Calculations on a Zn atom (bonded to 4 O; to 5 O without the defect; 2.49 Å from the defect) at an O vacancy holding one H (charge -1; as H on metal; the missing O was bonded to 1 In, 1 Ga and 2 Zn; nearest metals Ga at 1.7 Å, Zn at 1.9 Å, In at 2.4 Å, Zn at 2.5 Å and Ga at 3.5 Å) in a-InGaZnO4 model prepared by cooling at 3 K/ps with HSE06 on r2SCAN geometries (remark: such values missed their lab check; a learned potential made the glass; it may ionize in a larger cell; metals trap two of the electrons, and in HSE06 such forms are almost never as stable as charge +1) yield a C_Q (e²qQ/h) of ⁶⁷Zn of -38.1 MHz.